Simulation summary

We ran SG4 on Y3LuGa2B2 (No. 8) (remark: doubtful: the cell and its end members may not have kept one structure) and found that its formation energy referenced to the Cm phases of Y3LuB4 and Y3LuGa4 is 195.7 meV/atom.